DFT results

| compound | case | method | remark | result |
|---|---|---|---|---|
| the reaction CHNH2* → CNH2* + H* on Mo(321) | - | RPBE//rev-vdW-DF2 | - | forward activation barrier from the adsorbed reactant 0.62 eV |
| bond scission of adsorbed SiCl₃CH₃ that gives SiCl₂CH₃* and Cl* on iridium (111) | - | rev-vdW-DF2 | this method missed its lab check | forward activation barrier from the adsorbed reactant 0.46 eV; TS energy vs. gas-phase reactant -0.06 eV |
| reaction Ru(dmbd)(CO)3* → Ru(CO)3* + dmbd* on Ru(0001) | dmbd: 2,3-dimethylbutadiene | RPBE//rev-vdW-DF2 | a ligand is bound by another atom than usual; the path may rise further; only an estimate, as no saddle converged | forward activation barrier from the adsorbed reactant 1.12 eV |
| the reaction cyclo[CH(SiCl2)CHCHCHCH]* → cyclo[CH(SiCl)CHCHCHCH]* + Cl* on Si-terminated tetragonal MoSi2(112) | - | r2SCAN+rVV10//rev-vdW-DF2 | the same calculation in rev-vdW-DF2 missed its lab check; the surface itself rearranges | forward activation barrier from the adsorbed reactant 0.92 eV |